With DFT-r2SCAN, we obtain for N2NbU (R-3m) a site magnetic moment (max.) of 1.56 μ_B, a magnetization of 0.46 T, an abs(P(E<sub>F</sub>)) of 7 % and a magnetic energy difference ΔE = E<sub>other</sub> − E<sub>FM</sub> (lowest-energy other order) of 23 meV per magnetic atom.

Calculations on MnBr2 (I-42d) with r²SCAN+rVV10 yield a V/N of 30.2 Å³ per atom.